First-principles data

formula; space group; method; result
rhombohedral UPuO4; R-3m; r2SCAN+U; "electron DOS mass mde 8.1 mₑ; conduction-band effective DOS at 300 K 5.8e+20 per cm³; E(next same-spin CB) − E(lowest CB) 0.02 eV; E_CBM(opposite spin) − E_CBM 1.01 eV; hole eff. mass 2.8 mₑ; density of states effective mass of holes 4.3 mₑ"
Ba2IrO5; Pnma; r²SCAN; "electron DOS mass mde 3.3 mₑ; conduction-band effective DOS at 300 K 1.5e+20 per cm³; E(next same-spin CB) − E(lowest CB) 0.01 eV; hole eff. mass 4.2 mₑ; density of states effective mass of holes 9.7 mₑ; hole effective density of states (Nv) at 300 K 7.6e+20 per cm³"
tetragonal K3NiF6 (potassium hexafluoronickelate(III)); I4/m; r2SCAN+U; "electron DOS mass mde 13 mₑ; conduction-band effective DOS at 300 K 1.2e+21 per cm³; E(next same-spin CB) − E(lowest CB) 1.46 eV; hole eff. mass 4.5 mₑ; density of states effective mass of holes 10 mₑ; hole effective density of states (Nv) at 300 K 8.4e+20 per cm³"
tetragonal AuAlSe2; P42/m; r2SCAN+rVV10; "electron DOS mass mde 1.6 mₑ; conduction-band effective DOS at 300 K 5.2e+19 per cm³; splitting between the lowest and second-lowest conduction bands 0.04 eV; hole eff. mass 0.71 mₑ; density of states effective mass of holes 1.3 mₑ; hole effective density of states (Nv) at 300 K 3.5e+19 per cm³"
monoclinic AcBrCl2; Pm; r2SCAN+rVV10; "electron DOS mass mde 0.79 mₑ; conduction-band effective DOS at 300 K 1.8e+19 per cm³; splitting between the lowest and second-lowest conduction bands 0.56 eV; hole eff. mass 3.5 mₑ; density of states effective mass of holes 5.2 mₑ; hole effective density of states (Nv) at 300 K 3e+20 per cm³"
Ta2Pd3Se8; Pbam; r²SCAN; "electron DOS mass mde 1.2 mₑ; conduction-band effective DOS at 300 K 3.2e+19 per cm³; splitting between the lowest and second-lowest conduction bands 0.00 eV; hole eff. mass 1.6 mₑ; density of states effective mass of holes 2.1 mₑ; hole effective density of states (Nv) at 300 K 7.8e+19 per cm³"
monoclinic RaWN3; C2/m; r²SCAN; "electron DOS mass mde 5.2 mₑ; conduction-band effective DOS at 300 K 3e+20 per cm³; splitting between the lowest and second-lowest conduction bands 0.50 eV; hole eff. mass 2.4 mₑ; density of states effective mass of holes 4.7 mₑ; hole effective density of states (Nv) at 300 K 2.6e+20 per cm³"
orthorhombic ScTaO4 (scandium tantalate); Pnc2; r²SCAN; "electron DOS mass mde 1.9 mₑ; conduction-band effective DOS at 300 K 6.4e+19 per cm³; splitting between the lowest and second-lowest conduction bands 0.23 eV; hole eff. mass 4.8 mₑ; density of states effective mass of holes 5.7 mₑ; hole effective density of states (Nv) at 300 K 3.4e+20 per cm³"